First-principles data

Q: What does r2SCAN+rVV10 give for NaCl-type mercury polonide?
A: The average Bader volume of Hg is 26.3 Å³ and the average Bader volume of Po is 33.4 Å³.

Task: estimate the r2SCAN+rVV10 result for monoclinic sodium lanthanum yttrium telluride Na3LaY2Te6 in C2/m, no. 12.
Answer: average Bader volume of Na 10.2 Å³, average Bader volume of La 23.2 Å³, average Bader volume of Y 16.6 Å³ and average Bader volume of Te 49.8 Å³

Task: estimate the r2SCAN meta-GGA result for MgGaSnS4 in Imma.
Answer: average Bader volume of Mg 5.7 Å³, average Bader volume of Ga 13.5 Å³, average Bader volume of Sn 16.9 Å³ and average Bader volume of S 28.0 Å³

Task: estimate the r2SCAN+rVV10 result for rhombohedral MgIn2Te4 (magnesium indium telluride) in R-3m, no. 166.
Answer: average Bader volume of Mg 6.6 Å³, average Bader volume of In 24.7 Å³ and average Bader volume of Te 45.7 Å³

Q: What does r2SCAN meta-GGA give for orthorhombic strontium palladium bismuth phosphide Sr2Pd6BiP in Pmmn, no. 59?
A: The average Bader volume of Sr is 19.1 Å³, the average Bader volume of Pd is 22.0 Å³, the average Bader volume of Bi is 28.2 Å³ and the average Bader volume of P is 15.2 Å³.

Q: What does r2SCAN meta-GGA give for orthorhombic intermetallic YInSn in Cmcm, no. 63?
A: The average Bader volume of Y is 17.4 Å³, the average Bader volume of In is 28.1 Å³ and the average Bader volume of Sn is 32.7 Å³.

Q: What does r2SCAN meta-GGA give for monoclinic potassium beryllium indium fluoride KBeInF6 in P21/m, no. 11?
A: The average Bader volume of K is 17.8 Å³, the average Bader volume of Be is 1.3 Å³, the average Bader volume of In is 10.5 Å³ and the average Bader volume of F is 13.3 Å³.

Q: What does r2SCAN+U give for orthorhombic FeAl2TeO8 in Cmmm, no. 65?
A: The average Bader volume of Fe is 6.7 Å³, the average Bader volume of Al is 3.2 Å³, the average Bader volume of Te is 8.2 Å³ and the average Bader volume of O is 11.6 Å³.

Q: What does r2SCAN+U give for monoclinic BaSr7Cu3Co5O24 in Cm, no. 8?
A: The average Bader volume of Ba is 19.5 Å³, the average Bader volume of Sr is 15.0 Å³, the average Bader volume of Cu is 7.1 Å³, the average Bader volume of Co is 6.8 Å³ and the average Bader volume of O is 11.5 Å³.

Task: estimate the r2SCAN meta-GGA result for cubic Y2Ru2O7 (yttrium ruthenate) in Fd-3m, no. 227.
Answer: average Bader volume of Y 12.0 Å³, average Bader volume of Ru 11.1 Å³ and average Bader volume of O 12.1 Å³

Task: estimate the r2SCAN+rVV10 result for trigonal MnTeS in P3m1, no. 156.
Answer: average Bader volume of Mn 10.7 Å³, average Bader volume of Te 30.4 Å³ and average Bader volume of S 24.5 Å³

Task: estimate the r2SCAN+rVV10 result for rhombohedral SrLaPS in R3m, no. 160.
Answer: average Bader volume of Sr 19.3 Å³, average Bader volume of La 22.2 Å³, average Bader volume of P 35.9 Å³ and average Bader volume of S 33.7 Å³